Q: What does GGA-PBEsol give for Co1 Fe3 S6 (space group R-3)?
A: The magnetic moment per atom is 0.27 μB per atom.

Task: estimate the optB86b-vdW result for Mo3 Nb4 Ni2 (space group P-3m1) (-0.75% [1-100] uniaxial strain).
Answer: electronic DOS in a window of about ±0.2 eV centered on the Fermi energy 1.127 states/eV per atom